crystal, symmetry, method, result
AgSrZn₂, R3m, r²SCAN, "electrons per atom (filled shells, Ag 4d) 9.9; band centre from the Fermi level (filled shells, Ag 4d) -5.23 eV; electrons per atom (filled shells, Zn 3d) 10; band centre from the Fermi level (filled shells, Zn 3d) -7.50 eV"
Pd5PbSi, P4/mmm, r²SCAN, absorption of a small sphere in water (400 to 700 nm) 17 μm²/μm³; absorption of a small sphere in water (700 to 1350 nm) 3.3 μm²/μm³
Na₂O₄PtZn, P2/m, r²SCAN, electron density of states mass 1.5 m_e; effective density of conduction states at 300 K 4.7e+19 per cm³; distance to the next conduction band 1.07 eV; hole mass 1.5 m_e; hole density of states mass 3.2 m_e; effective density of valence states at 300 K 1.5e+20 per cm³
Ge₄Ir, P3₁21, r²SCAN, shear modulus 69.3 GPa; Young's modulus 175 GPa; Poisson ratio 0.26; density 9.16 g/cm³; hydrostatic bulk modulus 123 GPa; universal anisotropy index 0.19
BiLi₃O₆Zn₂, C2/m, r²SCAN, "electrons per atom (filled shells, O 2p) 5.2; band centre from the valence band top (filled shells, O 2p) -2.28 eV"
Al₅PtZr, P4/mmm, r²SCAN, plasma frequency 4.82 eV; rms Fermi velocity 7.11 ×10⁵ m/s; resistivity times mean free path 16.3 ×10⁻¹⁶ Ω m²; lowest plasma frequency 3.34 eV; highest plasma frequency 5.41 eV; resistivity times mean free path along best axis 13.2 ×10⁻¹⁶ Ω m²
CaLaPt₂Si₂, P3̄m1, r²SCAN, mean Bader charge (Ca) 1.46 e; mean Bader charge (La) 1.64 e; mean Bader charge (Pt) -1.92 e; mean Bader charge (Si) 0.37 e
K2WCl2F4, C2/m, r²SCAN+U, volume 19.9 Å³ per atom
Cs3ZnI5, Pnma, r²SCAN with spin–orbit coupling, valence spin splitting 0.00 meV; valence spin splitting coefficient α 0.00 eV Å; conduction spin splitting 0.00 meV; conduction spin splitting coefficient α 0.00 eV Å
Ce₂Cs₂PuS₆, C2/m, r²SCAN+rVV10, nearest neighbours (Pu–S) 2.78 Å; nearest neighbours (Ce–S) 2.79 Å; nearest neighbours (Cs–S) 3.53 Å
Y2RuSi2, C2/m, r²SCAN, mean Bader basin volume (Y) 16.1 Å³; mean Bader basin volume (Ru) 22.2 Å³; mean Bader basin volume (Si) 22.2 Å³
Ag₂I₆O₁₈Ti, R3̄, r²SCAN, mean Bader basin volume (Ag) 19.9 Å³; mean Bader basin volume (Ti) 6.8 Å³; mean Bader basin volume (I) 15.8 Å³; mean Bader basin volume (O) 13.8 Å³
SnTiV₂, Ama2, r²SCAN, "sizes of spin moments (with spin-orbit coupling, Ti) 0.18 μB"
In₂LaPt, Cmcm, r²SCAN, resistivity times mean free path along worst axis 36.9 ×10⁻¹⁶ Ω m²
AlCrV₄, P2/m, r²SCAN, quadrupole coupling size (Al) 3.79 MHz; highest NQR line (Al) 1.14 MHz
Li₁₀P₄S₁₆Zn, P1, r²SCAN, "electrons per atom (filled shells, Zn 3d) 10; band centre from the valence band top (filled shells, Zn 3d) -6.15 eV; electrons per atom (filled shells, P 3p) 2.8; electrons per atom (filled shells, S 3p) 4.8; band centre from the valence band top (filled shells, S 3p) -1.98 eV"
AlCuHf, Imma, r²SCAN, nearest neighbours (Cu–Al) 2.55 Å; nearest neighbours (Cu–Cu) 2.55 Å; nearest neighbours (Hf–Cu) 2.97 Å
AlLa₂O₆V, P2₁/c, r²SCAN+U, gap slope with pressure -12.2 meV/GPa; calculated gap slope with log volume 2.27 eV; calculated least direct gap slope with log volume 2.27 eV; log moment slope with log volume 0.20; hydrostatic bulk modulus 186 GPa
C4H8CdF4MoN2O4, P3221, r²SCAN+rVV10, nearest neighbours (H–O) 0.97 Å; nearest neighbours (H–C) 1.08 Å; nearest neighbours (N–C) 1.33 Å; nearest neighbours (Mo–O) 1.71 Å; nearest neighbours (H–F) 1.76 Å; nearest neighbours (Cd–O) 2.27 Å
SrCd₂Br₆·8H₂O, P2₁2₁2, r²SCAN+rVV10, electron density of states mass 0.41 m_e; effective density of conduction states at 300 K 6.5e+18 per cm³; distance to the next conduction band 0.11 eV; hole mass 3.4 m_e; hole density of states mass 5.6 m_e; effective density of valence states at 300 K 3.3e+20 per cm³
HgO₆Rb₂Se₂, R3̄m, r²SCAN, hole mass (in the ab plane) 7.4 m_e; hole mass (along c) 13 m_e
Fe₃GaV, Cmcm, r²SCAN, bulk modulus 148 GPa
CaFeLaMnO₆, Pc, r²SCAN+U, calculated least direct gap slope with log volume -2.89 eV; log moment slope with log volume 0.12; hydrostatic bulk modulus 186 GPa
CuIrO₆Sr, C2, r²SCAN, quadrupole coupling size (Cu) 81.1 MHz; highest NQR line (Cu) 40.6 MHz